{"compound": "MnPtO3", "space_group": "No. 148", "method": "r2SCAN with spin-orbit coupling in second variation", "orbital moment of the most magnetic atom in r2SCAN [μB]": -0.006}
{"compound": "Ta2Co4RhIr", "space_group": "No. 123", "method": "r2SCAN with spin-orbit coupling in second variation", "orbital moment of the most magnetic atom in r2SCAN [μB]": 0.042}
{"compound": "FeCoP", "space_group": "No. 62", "method": "r2SCAN with spin-orbit coupling in second variation", "orbital moment of the most magnetic atom in r2SCAN [μB]": 0.036}
{"compound": "CaMgMnBi2", "space_group": "No. 164", "method": "r2SCAN with spin-orbit coupling in second variation", "orbital moment of the most magnetic atom in r2SCAN [μB]": 0.065}
{"compound": "FeSbO3", "space_group": "No. 99", "method": "r2SCAN with spin-orbit coupling in second variation", "orbital moment of the most magnetic atom in r2SCAN [μB]": 0.015}
{"compound": "KAu2CrF6", "space_group": "No. 162", "method": "r2SCAN with spin-orbit coupling in second variation", "orbital moment of the most magnetic atom in r2SCAN [μB]": -0.027}
{"compound": "Hf2MnFe", "space_group": "P4/mmm", "method": "r2SCAN with spin-orbit coupling in second variation", "orbital moment of the most magnetic atom in r2SCAN [μB]": -0.030}
{"compound": "ScCo2", "space_group": "P63/mmc", "method": "r2SCAN with spin-orbit coupling in second variation", "orbital moment of the most magnetic atom in r2SCAN [μB]": 0.085}
{"compound": "Tl2AuCrF6", "space_group": "No. 225", "method": "r2SCAN with spin-orbit coupling in second variation", "orbital moment of the most magnetic atom in r2SCAN [μB]": -0.036}
{"compound": "FeOsF8", "space_group": "C2/m", "method": "r2SCAN with spin-orbit coupling in second variation", "orbital moment of the most magnetic atom in r2SCAN [μB]": 0.018}
{"compound": "BaMgMnBi2", "space_group": "No. 156", "method": "r2SCAN with spin-orbit coupling in second variation", "orbital moment of the most magnetic atom in r2SCAN [μB]": 0.060}
{"compound": "Rb2MnCl6", "space_group": "No. 225", "method": "r2SCAN with spin-orbit coupling in second variation", "orbital moment of the most magnetic atom in r2SCAN [μB]": 0.000}
{"compound": "bismuth ferrite", "space_group": "No. 99", "method": "r2SCAN with spin-orbit coupling in second variation", "orbital moment of the most magnetic atom in r2SCAN [μB]": 0.015}
{"compound": "Rb3Mn2OsH9", "space_group": "No. 166", "method": "r2SCAN with spin-orbit coupling in second variation", "orbital moment of the most magnetic atom in r2SCAN [μB]": 0.027}
{"compound": "RbVCl3", "space_group": "No. 194", "method": "r2SCAN with spin-orbit coupling in second variation", "orbital moment of the most magnetic atom in r2SCAN [μB]": -0.021}
{"compound": "PbMn4O5", "space_group": "No. 166", "method": "r2SCAN with spin-orbit coupling in second variation", "orbital moment of the most magnetic atom in r2SCAN [μB]": 0.001}
{"compound": "Mn2TeSe", "space_group": "R-3m", "method": "r2SCAN with spin-orbit coupling in second variation", "orbital moment of the most magnetic atom in r2SCAN [μB]": 0.014}
{"compound": "RbCr2AsSe2", "space_group": "No. 187", "method": "r2SCAN with spin-orbit coupling in second variation", "orbital moment of the most magnetic atom in r2SCAN [μB]": -0.003}